DFT results

HfO₂:Be (Pca2₁, 9.38% cation-site substitution, 4.69% of O sites vacant for charge balance), unstressed, one Hf₂₉Be₃O₆₁ special quasi-random structure, single-domain, long axis labelled 1, positive 3 along the polarization relative to the fluorite parent phase / HSE06 (remark: not checked against measurements; the polar phase is strongly distorted; a more distorted form of the stress-free polar phase is lower) / stiffness matrix element C11 306 GPa / stiffness matrix element C22 369 GPa / stiffness matrix element C33 365 GPa / stiffness matrix element C23 111 GPa / stiffness matrix element C13 93 GPa / stiffness matrix element C12 108 GPa
amorphous HfO₂ film surface with an areal OH density of 6.7/nm², butanoic acid adsorbed, 1.19 nm² supercell / transition-state theory on HSE06-D3(BJ)//r²SCAN+rVV10 (remark: not checked against measurements; one patch of a glass that a learned potential made) / Arrhenius activation energy for molecular desorption (250 °C) 1.53 eV / log10 of the molecular desorption rate constant in s⁻¹ at 150 °C 0.3 / log10 of the molecular desorption rate constant in s⁻¹ at 250 °C 3.7 / log10 of the molecular desorption rate constant in s⁻¹ at 350 °C 6.1 / log10 of the molecular desorption rate constant in s⁻¹ at 450 °C 7.8
antipolar orthorhombic (Pbca) HfO2 with Y on 6.25% of the cation sites and Ta on 6.25% of the cation sites, stress-free, one quasi-random Hf28Y2Ta2O64 cell / HSE06 on r²SCAN+rVV10 geometries (remark: not checked against measurements) / E − E_Pca2_1 -12.7 meV per formula unit
the gas-phase reaction SiF2 → SiF + F / ωB97M-V//PBE0-D3(BJ) / reaction enthalpy ΔrH at T = 298 K 647.5 kJ mol⁻¹
the gas-phase reaction Zr(OEt)4 → Zr(OEt)3 + OEt / ωB97M-V//PBE0-D3(BJ) (remark: not checked against measurements) / ΔH_diss(298 K) of the bond 467.3 kJ mol⁻¹ / ΔGr at 298 K and 1 bar 403 kJ mol⁻¹ / ΔGr at 500 K and 1 bar 356 kJ mol⁻¹ / ΔGr at 700 K and 1 bar 309 kJ mol⁻¹
COH* → OH* + C* on Al-terminated Al₃Ti(110) / r²SCAN+rVV10//rev-vdW-DF2 (remark: not checked against measurements) / ΔE of reaction with adsorbates at infinite separation -1.44 eV
bare Ru(0001) slab, reaction Ru(dmbd)(CO)3 → C9H9O3Ru* + H* (by C-H scission; Ru(dmbd)(CO)3 = tricarbonyl(2,3-dimethylbutadiene)ruthenium) at a full inhibitor layer of 3-hexyne (bound by hexyne → C6H9* + ½ H2; 3.2 per nm²), less one molecule per cell,, lateral cell area 1.57 nm², under 10 Pa of gas / transition-state theory on r²SCAN+rVV10 (remark: not checked against measurements; a product has no bond to the surface, and might desorb; with estimated vibrations) / log10 of the rate constant of the reverse reaction in s⁻¹ at 250 °C 11.5
the reaction MoO2Cl2* + SiCl3* → MoO2Cl* + SiCl4* on Si-terminated hexagonal MoSi2(10-11) / harmonic transition-state theory on r²SCAN+rVV10//rev-vdW-DF2 (remark: the same calculation in rev-vdW-DF2 missed its lab check on barriers; the surface itself rearranges; close to its periodic image, so may depend on the cell's size; only an estimate, as no saddle converged; further bonds break past the saddle) / common logarithm of the rate constant of the forward reaction in s⁻¹ per site, at 200 °C and unit coverages 2.2 / common logarithm of the rate constant of the forward reaction in s⁻¹ per site, at 300 °C and unit coverages 4.0 / common logarithm of the rate constant of the forward reaction in s⁻¹ per site, at 400 °C and unit coverages 5.3 / log10 of the reverse rate constant in s⁻¹ at 300 °C, per site at unit coverages 6.6